Calculated properties

In2GeS (Pmm2) by GGA-PBEsol -> average volume per atom 27.4 Å³ per atom
CaCuGa6 (P4/mmm), at 5 GPa by GGA-PBEsol -> N(E) within ~0.2 eV of EF 0.225 states/eV per atom